Calculated properties

At the HSE06 level, CaSrNaKI6 (No. 146) (uniaxial [11-20] strain of +2%) shows a calculated direct gap Eg,dir of 5.144 eV.
At the HSE06 level, Pb3Cd2Se2Te3 (R3m) shows a calculated direct gap Eg,dir of 1.223 eV.